First-principles data

## AsGa₅P₂Sb₂ (#160)
r2SCAN meta-GGA results
E_f: -0.3 eV per atom

## Nb3CON (Imm2)
r2SCAN meta-GGA results
atomic volume: 12 Å3/atom

## Hf₄InRh (#123), (001) plane strained biaxially by +1.2%
r2SCAN meta-GGA results
remark: without LO-TO splitting
highest Γ-point phonon frequency: 172 cm-1

## Cd6ZnSe7 (R3m)
DFT (PBEsol) results
E_f: -0.6 eV per atom

## KO₂Sc (#194)
MACE-MPA-0 (machine-learned potential) results
E_f: -2.9 eV per atom

## CaFePtSi₂ (#119)
HSE06 hybrid DFT results
E_f: -0.5 eV per atom

## Ga₅Hf₃ (#47)
PET-MAD-S 1.6 (machine-learned potential) results
bulk modulus B_0: 95 GPa

## N₄V₃W (#156)
HSE06 hybrid DFT results
atomic volume: 11 Å3/atom

## zinc-blende AlP (F-43m)
r2SCAN meta-GGA results
remark: without LO-TO splitting
highest Γ-point phonon frequency: 440 cm-1
experiment: zone-centre TO phonon 439.4 cm⁻¹ (zincblende, single crystal)

## O₈ScSi₂Ta (#119)
GW (G0W0@r2SCAN) results
computed E_gap: 5.7 eV

## CuS₄V₂ (#44)
MACE-MPA-0 (machine-learned potential) results
remark: without LO-TO splitting
highest Γ-point phonon frequency: 415 cm-1

## Al₂Cu₂SSe₃ (#5)
HSE06 hybrid DFT results
highest Gamma-point phonon wavenumber of the calculated cell: 414.1 cm-1
mixing enthalpy with respect to I-42d CuAlSe₂ and I-42d CuAlS₂: 4.730 meV/atom

## AlCdInSe₃Te (#1)
DFT (PBEsol) results
polycrystalline transverse sound velocity: 1.817 km/s
elastic Debye temperature θ_D: 198.0 K

## AgCsO₂Rb₄Te (#123)
r2SCAN+D4 results
one-third of the trace of the high-frequency dielectric tensor: 3.306
zero-frequency electronic refractive index (directional average): 1.818

## Cu₃InS₂ (#12)
BEEF-vdW results
E_f: -0.2 eV per atom

## GaLa₂Zn (#123)
DFT (PBEsol) results
E_f: -0.4 eV per atom